1. monoclinic Sr₃Ir₂O₇ in P2/c: r2SCAN meta-GGA magnetic moment 0.00 μB per atom